Crystal	Space group	Theory	Result
V₂PdSe₄S₂	C2/m	r²SCAN+rVV10	ΔEf -0.7 eV/atom
Nb4InC2O	P-6m2	r²SCAN	Nb–C nearest-neighbor distance 2.16 Å; Nb–O nearest-neighbor distance 2.39 Å; Nb–In nearest-neighbor distance 3.05 Å
Ga₂RhMg₃Y₃	P-62m	r²SCAN	worst-axis ρ0λ 21.1 ×10⁻¹⁶ Ω m²
Nb₂ZrZnO₈	P2	r²SCAN	ratio of bulk to shear moduli (K/G) 2.99; longitudinal acoustic velocity 6.55 km/s; S-wave velocity VS 3.15 km/s; Debye sound velocity vD 3.54 km/s; Debye temperature θD 465 K; glass limit of κ_lat 1.4 W/mK